DFT results

We ran r2SCAN+rVV10 on CuZn₂AlPo₄ in I4̄2m and found that its volume is 30.6 Å³/atom.
We ran r²SCAN on TlSbSe₂ in C2/m and found that its energy of formation is -0.39 eV/atom.
We ran HSE on Cs2Cd3Pb in Pmma and found that its calculated band gap is 0.00 eV.
When LiY₂CuSe₄ in P3m1 is calculated with HSE, the calculated least direct gap is 2.75 eV.